Computed values

crystal	system	functional	shear modulus (Hill average) [GPa]	Young's modulus (Hill average) [GPa]	energy relative to the unstrained cell [meV/atom]	uniaxial stress, positive in tension [GPa]	Poisson's ratio (Hill average)
niningerite (MgS)	+1.5% axial strain in the [110] direction	DFT (PBEsol)	53.62	130.1	1.538	1.919	0.213